DFT results

crystal & system & method & remark & molecular adsorption energy (negative if bound) [eV] \\
\hline
clean W(110) surface & tetrakis(dimethylamido)hafnium adsorbed on a full inhibitor layer of 1-hexyne (bound by BuCCH → C6H9* + ½ H2; 5.4 per nm²), supercell area of 1.48 nm² & rev-vdW-DF2//r2SCAN+rVV10 & not checked against measurements & -0.55 \\
(101) surface of α-cristobalite SiO₂ at a coverage of 4.9 NH₂ nm⁻² & HfCl4 adsorbed, supercell area of 1.63 nm² & r2SCAN+rVV10 & not checked against measurements; the slab has a lower form; the surface is metastable, as it has a lower form & -1.72 \\
clean Ru(0001) surface & H2O adsorbed on a full inhibitor layer of HCOOH (bound by HCOOH → CHO2* + ½ H2; 7.6 per nm²), supercell area of 1.57 nm² & r2SCAN+rVV10 & this method missed its lab check on layers' densities and losses & -1.09 \\
clean Cu(111) surface & bis(ethylcyclopentadienyl)ruthenium adsorbed on a full inhibitor layer of HCOOH (bound by HCOOH → CHO2* + ½ H2; 6.7 per nm²), less one molecule per cell,, supercell area of 1.48 nm² & r2SCAN+rVV10 & not checked against measurements & -0.97 \\
amorphous Si3N4 with 4.3 NH2 and 4.3 NH per nm² & SiH3(NSi2H6) adsorbed, 1.16 nm² cell & optB88-vdW//r2SCAN+rVV10 & not checked against measurements; one patch of a glass that a learned potential made; the slab has a lower form & -0.81 \\
amorphous Al₂O₃ film surface with an areal OH density of 7.2/nm² & WF6 adsorbed on a full inhibitor layer of aniline (bound by aniline + OH* → C6H6N* + H2O; 4.5 per nm²), supercell area of 1.11 nm² & optB88-vdW//r2SCAN+rVV10 & not checked against measurements; one patch of a glass that a learned potential made; the slab has a lower form & -0.42 \\
clean TiN(100) surface & MoCl5 adsorbed on a full inhibitor layer of methanethiol (bound by MeSH → CH3S* + ½ H2; 6.2 per nm²), less one molecule per cell,, supercell area of 1.78 nm² & rev-vdW-DF2//r2SCAN+rVV10 & not checked against measurements; it binds more strongly between the inhibitors; its electronic state is in doubt; the adsorbed precursor is ionized, so this holds only at about one per cell & -1.13 \\
clean Mo(110) surface & H2 adsorbed on a full inhibitor layer of ethanol (bound by EtOH → C2H5O* + ½ H2; 5.9 per nm²), supercell area of 1.54 nm² & optB88-vdW//r2SCAN+rVV10 & r2SCAN+rVV10 missed its lab check on layers' densities and losses; the reference surface relaxed to a lower form & -0.07 \\
amorphous HfO₂ film surface with an areal OH density of 6.7/nm² & HfI4 adsorbed on a full inhibitor layer of butanethiol (bound by BuSH + OH* → C4H9S* + H2O; 3.3 per nm²), less one molecule per cell,, supercell area of 1.19 nm² & ωB97M-V//r2SCAN+rVV10 & not checked against measurements; one patch of a glass that a learned potential made & -1.88 \\